First-principles data

* Ba2CaPbF8 in P4/mmm, no. 123: r2SCAN net magnetization 0.0 μB per atom
* AlTi4N5 in P4/nmm, no. 129: r2SCAN rms group velocity of electrons at the Fermi energy 6.11 10⁵ m/s, intermediate-to-minimum plasma frequency ratio 8.6